Computed values

Q: What does PBE+D3(BJ) give for TiSnSi₂S₈ (space group #111)?
A: The density ρ is 3.000 g/cc, the mean nearest-neighbour distance is 2.232 Å, the mean interatomic distance between tin and its 4 nearest neighbouring atoms is 2.404 Å and the mean interatomic distance between titanium and its 4 nearest neighbouring atoms is 2.258 Å.

Task: estimate the PET-OMat-S (machine-learned potential) result for Ti₂NbN₃ (space group #139) (remark: without LO-TO splitting).
Answer: highest phonon wavenumber at q = 0 (without LO–TO splitting) 566 cm⁻¹

Q: What does DFT (PBEsol) give for a neutral C vacancy in NbC (space group I4/mmm) (under -0.8% of biaxial strain in the (001) plane, 32-atom cell)?
A: The average DOS within approximately ±0.4 eV of the Fermi level is 0.368 states/eV per atom.

Q: What does DFT (PBEsol) give for TaSiC₂ (space group #160) (remark: without LO-TO splitting)?
A: The highest phonon wavenumber at q = 0 (without LO–TO splitting) is 719 cm⁻¹.